First-principles data

compound	symmetry	system	theory	density of electronic states g(E) within roughly 0.4 eV on either side of the Fermi level [states/eV per atom]
Ti5TaO12	C2/m	point defect N(O) (site 2 of 5), 1/24 substitution	GFN1-xTB (tight binding)	0.565